Calculated properties

Formula	Symmetry	Theory	Formation energy [eV/atom]
orthorhombic Ag₃Au₂Ga₃	Cmcm	DFT (r2SCAN)	-0.07
rhombohedral Cs₃La₂Br₉	R3̄c	r2SCAN+rVV10	-2.19